- Mg₃Ir₂Cu [C2/m], gold incorporated on the iridium sublattice (AuIr), 1 of 8 replaced: r²SCAN-L (remark: doubtful: it includes the strain energy of another functional's geometry) ΔE_sub -0.2 eV
- CsPO₂H₂ [Pnma], silicon incorporated on the phosphorus sublattice (SiP), 1 of 8 replaced: PBEsol ΔE_sub 2.1 eV
- LiNbO3-type MgTiO3 [R3c], Br substituting for O, 1 in 24: optB88-vdW (remark: doubtful: it includes the strain energy of another functional's geometry) ΔE_sub 6.1 eV
- AgCu₂PS₄ [Pmn2₁], nickel incorporated on the silver sublattice (NiAg), 1 of 4 replaced: HSE06 (remark: doubtful: it includes the strain energy of another functional's geometry) ΔE_sub -0.3 eV
- ZrVI₆ [P-31m], tellurium incorporated on the iodine sublattice (Te(I)), 1 of 18 replaced: LDA (remark: not the ground state; doubtful: it includes the strain energy of another functional's geometry) ΔE_sub 1.5 eV
- stannite Cu₂HgSnSe₄ [I-42m], silver incorporated on the copper sublattice (AgCu), 1 of 8 replaced: LDA (remark: doubtful: it includes the strain energy of another functional's geometry) ΔE_sub 0.3 eV
- Nb3MoAl2C2 [P3m1], Ta substituting for Nb (site 1 of 3), 1 in 12: HSE06 ΔE_sub 0.0 eV
- NbSeO5 [P1], Ta substituting for Nb (6-fold site), 1 in 4: OFR2 (remark: doubtful: it includes the strain energy of another functional's geometry) ΔE_sub -0.5 eV
- La₃CuGeS₇ [P6₃], bismuth incorporated on the sulfur sublattice (BiS) (site 2 of 3), 1 of 14 replaced: r2SCAN ΔE_sub 4.3 eV
- Au₆Sn₂Bi [C2/c], antimony incorporated on the bismuth sublattice (SbBi), 1 of 4 replaced: r²SCAN+rVV10 ΔE_sub 0.1 eV
- zinc-blende InP, lutetium incorporated on the indium sublattice (LuIn), 1 of 16 replaced: PET-OMat-S (machine-learned potential) ΔE_sub -1.5 eV
- InCr₄CoSe₈ [I-4m2], phosphorus incorporated on the selenium sublattice (PSe) (next to 3 Cr and 1 In), 1 of 16 replaced: r2SCAN (remark: doubtful: it includes the strain energy of another functional's geometry) ΔE_sub 0.8 eV
- BaPdSi₃ [I4mm], tin incorporated on the silicon sublattice (SnSi) (5-fold site), 1 of 15 replaced: HSE06 ΔE_sub -0.1 eV
- WMo₂Al₈ [C2/m], mercury incorporated on the aluminum sublattice (HgAl) (next to 8 Al, 3 Mo and 1 W), 1 of 24 replaced: r2SCAN ΔE_sub 2.0 eV
- Ag3AsO4 [P-43n], Co substituting for As, 1 in 4: r2SCAN (remark: doubtful) ΔE_sub 2.8 eV
- HfZr₂TaSe₈ [C2/m], chlorine incorporated on the selenium sublattice (ClSe) (site 4 of 4), 1 of 16 replaced: HSE06+D3(BJ) (remark: doubtful: it includes the strain energy of another functional's geometry) ΔE_sub -0.5 eV
- SrCo₂Ga₃ [Cmcm], nickel incorporated on the cobalt sublattice (NiCo), 1 of 8 replaced: PET-OMat-S (machine-learned potential) ΔE_sub -0.4 eV
- Hf₃TiN₄ [P4/mmm], carbon incorporated on the nitrogen sublattice (CN) (next to 2 Hf and 4 Ti), 1 of 16 replaced: PBEsol ΔE_sub 1.4 eV
- Y₅Co₂Si [Fmmm], hafnium incorporated on the yttrium sublattice (HfY) (5-fold site), 1 of 20 replaced: r2SCAN (remark: doubtful: it includes the strain energy of another functional's geometry) ΔE_sub 0.3 eV
- D022 TaAl3 [I4/mmm], In substituting for Ta, 1 in 9: LDA (remark: doubtful: it includes the strain energy of another functional's geometry) ΔE_sub 3.2 eV
- Y₂NbFeSi₂ [P-4m2], ruthenium incorporated on the iron sublattice (RuFe), 1 of 4 replaced: PBEsol ΔE_sub -0.6 eV
- Y₂FeIr₄P₃ [P-4m2], nickel incorporated on the iron sublattice (NiFe), 1 of 4 replaced: r²SCAN+rVV10 (remark: doubtful: it includes the strain energy of another functional's geometry) ΔE_sub 0.0 eV
- Ta₅Si₃ [Fmmm], platinum incorporated on the silicon sublattice (PtSi) (10-fold site), 1 of 12 replaced: r2SCAN (remark: doubtful) ΔE_sub 0.2 eV
- Mg3RuPd2Sn3 [P-62m], Bi substituting for Sn, 1 in 9: HSE06 ΔE_sub 0.4 eV